We ran DFT-r2SCAN on a regular As–As bond with a single additional F atom, near the Al₂O₃/As-terminated GaAs(001) interface (1.0 Å into the GaAs from interface 1, the upper As-terminated (001) face of GaAs against Al2O3) (remark: one site in one model; one charge is only metastable; the passivant doesn't stay bonded at the defect; the defect moves or rebonds away from this site; includes a wider rearrangement of the stack; the same calculation in HSE06 missed its lab check) and found that its thermodynamic charge transition level ε(0/-1) referenced to the GaAs valence band maximum is -0.36 eV.
We ran TASK on an As vacancy near the interface of pseudomorphic Al0.25Ga0.75As on GaAs(001) (0.7 Å into the GaAs from interface 1, at a site bonded to 4 Ga) (remark: one site in one model; one charge is only metastable; the same calculation in HSE06 missed its lab check) and found that its thermodynamic charge transition level ε(+3/+2) referenced to the GaAs valence band maximum is -0.07 eV, its thermodynamic charge transition level ε(+3/+1) referenced to the GaAs valence band maximum is -0.23 eV and its thermodynamic charge transition level ε(+2/+1) referenced to the GaAs valence band maximum is -0.40 eV.